Computed values

Compound; Space group; Case; Theory; Substitution energy [eV]
As7Ga6In; R3; Sb dopant on an As site (Sb_As) (site 2 of 3), site fraction 1/14; r²SCAN; 0.69